First-principles data

Formula & Symmetry & System & Functional & Result & measured \\
\hline
ZnO & F-43m & - & GW (G₀W₀@PBE) & calculated smallest direct gap 1.883 eV & band gap 3.27 eV (zinc blende) \\
HfSiS & P4/nmm, no. 129 & biaxial ε$_∥$ = +2%, (001) plane & AM05 & lowest optical phonon at the zone centre (negative if imaginary) 96.46 cm⁻¹ & - \\